Calculated properties

- Ni4GeSi (Pmc2_1): r2SCAN near-Fermi-level density of states (DOS, window half-width ≈ 0.4 eV) 0.413 states/eV per atom
- molybdenum rhenium sulfide (Mo3ReS8) (Imm2): PBE+D3(BJ) near-Fermi-level density of states (DOS, window half-width ≈ 0.4 eV) 0.241 states/eV per atom
- silver tin lead oxide (Ag5SnPbO6) (P312), -1.5% uniaxial deformation along [11-20]: PBE near-Fermi-level density of states (DOS, window half-width ≈ 0.4 eV) 0.124 states/eV per atom, strain energy 0.788 meV atom⁻¹, σ (uniaxial, tension positive) -1.150 GPa
- TaSiC2 (Pm): r2SCAN near-Fermi-level density of states (DOS, window half-width ≈ 0.4 eV) 0.322 states/eV per atom
- orthorhombic NiGe (Pnma): PBE near-Fermi-level density of states (DOS, window half-width ≈ 0.4 eV) 0.314 states/eV per atom
- cobalt platinum nickel silicide (CoPt2Ni3Si6) (P4mm), under biaxial strain of +1% in the (001) plane, other dimensions fixed: PW91 near-Fermi-level density of states (DOS, window half-width ≈ 0.4 eV) 0.281 states/eV per atom
- RuCoIrPdSi8 (Pmm2): r2SCAN near-Fermi-level density of states (DOS, window half-width ≈ 0.4 eV) 0.290 states/eV per atom
- Hf2CN (C2/m), -3% uniaxial strain along [100], other dimensions held: PBE near-Fermi-level density of states (DOS, window half-width ≈ 0.4 eV) 0.196 states/eV per atom
- Ta2W2Ge3Si5 (Pm), +3.6% uniaxial strain along [001]: LDA near-Fermi-level density of states (DOS, window half-width ≈ 0.4 eV) 0.258 states/eV per atom
- Pb3HfNb2O9 (Cmmm), +2.4% biaxial strain in the (001) plane: r2SCAN near-Fermi-level density of states (DOS, window half-width ≈ 0.4 eV) 0.307 states/eV per atom, ⟨σ∥⟩ (tension positive) 8.002 GPa
- tungsten tantalum oxide (WTa3O8) (Pmmm), +0.8% uniaxial deformation along [100]: PBE near-Fermi-level density of states (DOS, window half-width ≈ 0.4 eV) 0.450 states/eV per atom, strain energy 0.670 meV atom⁻¹, σ (uniaxial, tension positive) 2.256 GPa
- barium zirconium lead sulfide (BaZrPb2S7) (Imma): PBEsol near-Fermi-level density of states (DOS, window half-width ≈ 0.4 eV) 0.328 states/eV per atom
- Be12Ni intermetallic (I4/mmm): r2SCAN (remark: doubtful: the average over energy may be far from the value at the Fermi level itself, and can even change the other way) near-Fermi-level density of states (DOS, window half-width ≈ 0.4 eV) 0.167 states/eV per atom
- tungsten molybdenum nitride (WMo5N6) (C2/m), +2% uniaxial deformation along [010]: LDA near-Fermi-level density of states (DOS, window half-width ≈ 0.4 eV) 0.469 states/eV per atom
- TaSSe (P-3m1), P-3m1 ordering, 10% unlike pairs: PBE+D3(BJ) (remark: doubtful) near-Fermi-level density of states (DOS, window half-width ≈ 0.4 eV) 0.639 states/eV per atom
- hafnium tantalum nitride (Hf5TaN6) (Amm2), +1.6% equibiaxial strain in (001): LDA near-Fermi-level density of states (DOS, window half-width ≈ 0.4 eV) 0.299 states/eV per atom